Computed values

SrCdInSb₂ (R3̄m) by r2SCAN+rVV10 => total magnetic moment per atom 0.00 Bohr magnetons per atom
PdHf₂O₆ (R3̄m) by r2SCAN => total magnetic moment per atom 0.00 Bohr magnetons per atom